YbFe₂Ge₂ [I4/mmm, no. 139] | DFT-PBEsol | density of electronic states g(E) within roughly 0.4 eV on either side of the Fermi level: 2.758 states/eV per atom | spin polarisation of the electronic states near the Fermi level: -19.54 % | max. atomic spin moment m_s: 1.134 Bohr magnetons
LaAu₂Ge₂ [Fmmm, no. 69] | r2SCAN-L | density of electronic states g(E) within roughly 0.4 eV on either side of the Fermi level: 0.283 states/eV per atom
ZrMo₂VS₈ [Pmm2, no. 25], Te_{S} center (next to 2 Mo and 1 V), on 1 of 16 sublattice sites | DFT (LDA) | density of electronic states g(E) within roughly 0.4 eV on either side of the Fermi level: 0.580 states/eV per atom
Nb₄Mo₅ [I4/mmm, no. 139], Zr_{Nb} center, on 1 of 12 sublattice sites | r2SCAN+rVV10+SOC | density of electronic states g(E) within roughly 0.4 eV on either side of the Fermi level: 0.613 states/eV per atom
Mg₄Rh₂IrAu [C2/m, no. 12] | DFT-HSE06 | density of electronic states g(E) within roughly 0.4 eV on either side of the Fermi level: 0.257 states/eV per atom
Pt₆Cu₅Sb [Immm, no. 71] | HSE03 | density of electronic states g(E) within roughly 0.4 eV on either side of the Fermi level: 0.307 states/eV per atom
Sn₃Si₅Ge₈ [R3m, no. 160], neutral Si_{Ge} center (site 7 of 8), simulation box of 48 atoms | DFT-r2SCAN | density of electronic states g(E) within roughly 0.4 eV on either side of the Fermi level: 0.050 states/eV per atom
Fe₆Co₃Pt₂Ni [P4mm, no. 99], Ir_{Co} center (14-fold site), x_Ir = 8.33% | DFT-r2SCAN | density of electronic states g(E) within roughly 0.4 eV on either side of the Fermi level: 0.650 states/eV per atom | spin polarisation of the electronic states near the Fermi level: -62.53 % | total spin moment m_s of the cell: 101.6 Bohr magnetons | max. atomic spin moment m_s: 3.348 Bohr magnetons